{"formula": "Sc4Ga7Si", "sg": "Cm", "xc": "DFT-PBEsol", "volume [Å3/atom]": 17.6}